{"formula": "bare HfO2(-111) slab of the monoclinic polymorph", "case": "reaction ZrCl4 → ZrCl3* + Cl* (dissociative adsorption), A = 1.31 nm² per surface cell", "xc": "r2SCAN+rVV10", "net Bader charge of the reacting Hf atom at the saddle point [e]": 2.71, "net Bader charge of the reacting O atom at the saddle point [e]": -1.29, "net Bader charge of the reacting Zr atom at the saddle point [e]": 2.48, "net Bader charge of the reacting Cl atom at the saddle point [e]": -0.71}